{"formula": "Cr2VBO6", "sg": "Pna21", "xc": "r²SCAN", "formation energy [eV per atom]": -2.52}
{"formula": "Hf6 N9 Na2 Tl1", "sg": "P-31m, trigonal", "xc": "GGA-PBEsol", "formation energy [eV per atom]": -1.41}
{"formula": "Al1 As1 O4", "sg": "I4_1md, tetragonal", "experimental value": "Al1 As1 O4 (P3121): formation enthalpy = -1431.1 kJ/mol (298.15 K)", "xc": "r2SCAN+rVV10", "formation energy [eV per atom]": -2.23}
{"formula": "Ni13Pt11", "sg": "P-3m1", "xc": "r²SCAN", "formation energy [eV per atom]": -0.09}
{"formula": "Mg45Cd3N32", "sg": "R3", "xc": "HSEsol", "formation energy [eV per atom]": -0.77}
{"formula": "LiSiSe2", "sg": "P2/m", "xc": "r²SCAN", "formation energy [eV per atom]": -0.86}
{"formula": "C2 Ti1 W1", "sg": "P4/mmm, tetragonal", "xc": "r²SCAN", "formation energy [eV per atom]": -0.48}
{"formula": "CaZr2C2O", "sg": "P4/nmm", "xc": "r²SCAN", "formation energy [eV per atom]": -1.66}
{"formula": "Pt9 Rh3 Y4", "sg": "Pm-3m, cubic", "xc": "r²SCAN", "formation energy [eV per atom]": -0.92}
{"formula": "O5 V2", "sg": "P-4m2, tetragonal", "experimental value": "O5 V2 (Pmmn): formation enthalpy = -1552 kJ/mol (298 K)", "xc": "r²SCAN", "formation energy [eV per atom]": -2.46}
{"formula": "Ca2 P2 Se6", "sg": "R-3, rhombohedral", "xc": "HSE", "formation energy [eV per atom]": -0.99}
{"formula": "HgZn3Si21P3", "sg": "C2/m", "xc": "r2SCAN+rVV10", "formation energy [eV per atom]": -0.04}
{"formula": "SrCu2SiSe4", "sg": "I-42m", "xc": "r2SCAN+rVV10", "formation energy [eV per atom]": -0.83}
{"formula": "Li8Th3HfTe12", "sg": "C2", "xc": "r²SCAN", "formation energy [eV per atom]": -1.25}
{"formula": "Ba16W7PoO40", "sg": "Cm", "xc": "HSE", "formation energy [eV per atom]": -2.62}
{"formula": "B1 Bi1 Ti1", "sg": "Cmcm, orthorhombic", "xc": "r²SCAN", "formation energy [eV per atom]": -0.51}